Computed values

NiPd3Au4 [I4/mmm] / r²SCAN / density of states at the Fermi level with spin-orbit coupling: 0.58 per eV per atom